Calculations on the band of the Si-O stretch of O bonded to Ru and Si (mixed with the motion of the slab's own bonds; one mode per cell) at the reacting site after the step O-H* + Ru(EtCp)(dmpd) → O-Ru(dmpd)* + EtCpH (dmpd = 2,4-dimethylpentadienyl) on α-cristobalite SiO2(101) surface with 4.9 single silanol groups per nm² (computational cell 1.6 nm² in area) with r²SCAN+rVV10 (remark: such values missed their lab check in r2SCAN+rVV10; the product may have lower forms) yield a band position (harmonic approximation) of 1075 cm-1 and a harmonic frequency with H replaced by D of 1071 cm-1.
With PBEsol on r²SCAN+rVV10 geometries, we obtain for a free-standing (001) slab of tetragonal (P42/nmc) HfO2 with 6 cation layers (reference cell for hkl: 3.6 × 3.6 × 5.2 Å, adsorbate loading per face: 4 H2O per 25 Å²) (remark: not checked against measurements; it may have no barrier to the lower form; some molecules are loosely bound and turn easily; sensitive to the arrangement of H; only metastable) an absolute vacuum-level difference between the two surfaces of 0.01 eV.
Calculations on gaseous OsMe3 (name: trimethylosmium) with binary-encounter-Bethe (BEB) theory on G0W0 levels//ωB97X-D3(BJ) (remark: not checked against measurements) yield an electron-impact ionisation rate coefficient for Maxwellian electrons at kT = 2 eV of 1.4e-15 m³/s, an electron-impact ionisation rate coefficient for Maxwellian electrons at kT = 3 eV of 7.7e-15 m³/s, an electron-impact ionisation rate coefficient for Maxwellian electrons at kT = 5 eV of 3.7e-14 m³/s and an electron-impact ionisation rate coefficient for Maxwellian electrons at kT = 10 eV of 1.6e-13 m³/s.
Calculations on a primary knock-on oxygen atom in indium gallium zinc oxide (layered, Ga/Zn-ordered structure, axes b < a < c, bonded to 1 Ga and 3 In, 182-atom cell at 0 K, kicked along [-1 0.76 0.51], 20° from pointing at a bonded neighbour, on a line that passes 0.8 Å from the In atom 2.1 Å ahead, one trajectory after a recoil of 29.7 eV) with r²SCAN molecular dynamics (remark: may be off, as a trajectory didn't conserve energy well; may depend on the k-points and the cell's size) yield a potential energy increase ΔU with respect to the ideal lattice after 312.67 fs of 13.65 eV, a potential energy increase ΔU with respect to the ideal lattice after 470.16 fs of 11.70 eV and a potential energy increase ΔU with respect to the ideal lattice after 702.66 fs of 9.12 eV.
Calculations on an N dangling bond (backed by three Ga) (charge -1; 0.8 Å into the GaN from the interface; nearest its centre are N at 0.0 Å, Ga at 1.8 Å and Ga at 1.8 Å) in a stack of SiO2-covered GaN(1-100) with PBEsol on HSE06 geometries (remark: atoms' shifts narrowly missed their lab check; one small model of the interface) yield a defect-induced N 1s XPS binding energy shift in the initial-state approximation, averaged over the 2 atoms forming the higher-valued of 2 sets located 3.2 Å from the center of the defect of -0.55 eV, a defect-induced initial-state O 1s CLS of a single atom at 3.2 Å from the centre of the defect of -0.71 eV, a defect-induced initial-state N 1s CLS of a single atom at 3.3 Å from the centre of the defect of -0.56 eV, a defect-induced initial-state Ga 2p CLS of a single atom at 3.3 Å from the centre of the defect of -0.51 eV, a defect-induced initial-state O 1s CLS of a single atom at 3.4 Å from the centre of the defect of -0.58 eV and a defect-induced initial-state Ga 2p CLS of a single atom at 3.6 Å from the centre of the defect of -0.48 eV.
With r²SCAN+rVV10, we obtain for the etch step HF(g) → F (on 1 Ga) + H (on 1 P) (HF splitting its H-F bond, starting over Ga and P) on clean GaP(110) slab (periodic surface cell, 1.25 nm² in area) (remark: not checked against measurements) an activation energy from the adsorbed state of 0.16 eV, a relative energy of the transition state, with the separated reactants as zero of -0.52 eV and an Ea,rev of 0.53 eV.
Calculations on an iodine interstitial (I(i)) in tantalum(III) nitride (space group P-62m) (another low site, I takes a site of N and pushes that atom out, I next to 5 Ta and 5 N, host Ta/N displaced off the lattice sites, 0.41 Å from the nearest ideal N site) with DFT-r2SCAN yield a shortest iodine-tantalum distance of 2.38 angstrom, a shortest iodine-nitrogen distance of 2.63 angstrom and a distance from I to the nearest Ta vacancy of 1.6 angstrom.
Calculations on the band of the O-H stretch of weakly hydrogen-bonded OH bonded to two Al (the lower in wavenumber of 2 such; one mode per cell) at the reacting site before the step O-SiMe3* + ZnEt2 → O-ZnEt* + SiMe3Et (earlier: SiMe3(NMe2) binds at O-H and loses NMe2 as HNMe2) on surface-hydroxylated α-Al2O3(0001) with bridge-bonded OH at an areal density of 15.3 nm⁻² (computational cell 1.4 nm² in area) with rev-vdW-DF2 (remark: not checked against measurements) yield an IR intensity per cell with the field normal to the surface of 4.7 km/mol.
Calculations on the reaction Si-H* + VCl4 → Si-VCl3* + HCl (ligand exchange on a hydrogen-ended surface) on H-passivated Si(100)-(2×1), each dimer atom bonded to one H (slab model with a 1.18 nm² lateral cell) with HSE06-D3(BJ)//r²SCAN+rVV10 (remark: not checked against measurements) yield an adsorption energy before reaction (negative if bound) of -0.49 eV, an energy of reaction between isolated reactants and isolated products of 0.28 eV, an E(adsorbed products) − E(separated reactants), before desorption of 0.11 eV and an energy required to desorb the gaseous product of 0.17 eV.
With RPBE, we obtain for Ru diffusion along the Σ9 (221)[1-10] symmetric tilt grain boundary in fcc Rh (remark: the same calculation in r2SCAN missed its lab check) an energy penalty for substitutional occupancy by Ru relative to its most stable state there of 0.00 eV, an energy difference between the substitutional Ru–vacancy pair on Rh sites and the most stable state of Ru there of 1.31 eV and a ΔE_int for Ru (interstitial or interstitialcy, relative to the most stable Ru state there) of 1.79 eV.
With RPBE on r²SCAN geometries, we obtain for yttrium diffusion by exchange with a vacancy in titanium diboride (space group P6/mmm) (occupying the Ti lattice site, associated with a missing Ti atom) (remark: the same calculation in r2SCAN missed its lab check; may not be converged with the cell's size) a Q at fixed vacancy concentration of 5.67 eV.
Calculations on an O vacancy in amorphous Ga-Sn-Zn oxide (Ga:Sn:Zn = 1:2:4) (mean over sites) with HISS (remark: a learned potential made the glass; leaves out levels buried in the valence band, so may be too shallow; some of its traps are shallow in r2SCAN, and may ionise in a larger cell) yield an occupied Kohn-Sham defect level with respect to the conduction band edge, charge 0 of -1.84 eV.
Calculations on a surface Mo atom (bonded to H and 10 Mo, and to Si of the adsorbate; level with the adsorbate-free surface's top heavy atom; one of 3 alike) beside reacted SiH3(NMe2) (split into C2H6NSi (on Mo) and 3 × H (on Mo)) on clean Mo(110) surface (coverage 0.89 × 10¹⁴ cm⁻²) with PBEsol ΔSCF on r²SCAN+rVV10 geometries (remark: its lab check passed, but had no case like this; other products may be lower) yield a binding energy of the Mo 3d5/2 photoemission line (zero at the Fermi level, calibrated using one measured line) of 227.64 eV and a Mo 3d5/2 relative binding energy (substrate line set to zero) of -0.26 eV.